PBEsol predicts that ThCN (C2/m) (+2% biaxial strain in the (100) plane) has a frequency of the lowest Γ-point optical mode (negative values denote imaginary frequencies) of 94.04 1/cm, an average ε∞ of 7.425 and a mean long-wavelength refractive index of 2.725.
PBE gives β-Y2Si2O7 (C2/m) (+0.5% uniaxial strain along [010]) a frequency of the lowest Γ-point optical mode (negative values denote imaginary frequencies) of 109.5 1/cm.
PET-OMAD-S (machine-learned potential) gives NbHf₂Mg (#25) a frequency of the lowest Γ-point optical mode (negative values denote imaginary frequencies) of 66.37 1/cm.
PET-MAD-S 1.6 (machine-learned potential) gives C15 Pd₂Sr a frequency of the lowest Γ-point optical mode (negative values denote imaginary frequencies) of 78.84 1/cm.
r2SCAN gives PbSb2O6-type CaSb2O6 (P-31m) a frequency of the lowest Γ-point optical mode (negative values denote imaginary frequencies) of 141.8 1/cm, an average ε∞ of 3.358, a mean long-wavelength refractive index of 1.833 and a birefringence (ne − no) of -0.179.
SevenNet-l3i5 (machine-learned potential) gives SrBiCuSe3 (Cmcm) a frequency of the lowest Γ-point optical mode (negative values denote imaginary frequencies) of 31.04 1/cm.
rev-vdW-DF2 predicts that Bi₂Sr₂Se₅ (#164) has a frequency of the lowest Γ-point optical mode (negative values denote imaginary frequencies) of 27.35 1/cm.
PBE predicts that AsPO5 (Cc) has a frequency of the lowest Γ-point optical mode (negative values denote imaginary frequencies) of 56.43 1/cm.